{"formula": "the aqueous equilibrium [Ti(OH)4(H2O)2] + C3H7NO2 ⇌ [Ti(C3H6NO2)(OH)3(H2O)] + 2 H2O", "case": "ligand, in any protonation state: L-alaninate", "xc": "r2SCAN-D4/SMD//B3LYP-D4 with 12 explicit outer waters", "remark": "not checked against measurements, and ωB97M-V/SMD's mean absolute error on binding constants is 1.8 log units", "decadic logarithm of K_eq at 25 °C": 4.4}
{"formula": "amorphous oxide with a metal composition of In:Ga:Zn = 10:1:1", "case": "In atom (bonded to 5 O; to 6 O without the defect; 3.40 Å from the defect) at interstitial H (charge -1; as a hydroxyl; nearest metals In at 2.6 Å, In at 2.6 Å, In at 2.6 Å, In at 2.7 Å and In at 3.4 Å)", "xc": "DFT (r2SCAN)", "remark": "such values missed their lab check, which had only other elements; a learned potential made the glass; it may ionize in a larger cell; metals trap two of the electrons, and in HSE06 such forms are almost never as stable as charge +1", "¹¹⁵In NMR quadrupolar coupling parameter C_Q [MHz]": -142, "asymmetry parameter η of the electric field gradient tensor": 0.42}